First-principles data

HSE06 + transition-state theory with r2SCAN prefactors run on hydrogen interstitial in low-density a-InGaZnO4 with a density of 5.24 g cm⁻³, realization no. 3 of the 168-atom cell (remark: a learned potential made the glass; the activation energy is too high, to judge by measurements) finished: common logarithm of the defect's effective diffusion coefficient in cm² s⁻¹, 100 °C, EF = EC, trapping at charge -1 included = -18.3, common logarithm of the defect's effective diffusion coefficient in cm² s⁻¹, 200 °C, EF = EC, trapping at charge -1 included = -15.0, common logarithm of the defect's effective diffusion coefficient in cm² s⁻¹, 300 °C, EF = EC, trapping at charge -1 included = -12.8, common logarithm of the defect's effective diffusion coefficient in cm² s⁻¹, 400 °C, EF = EC, trapping at charge -1 included = -11.3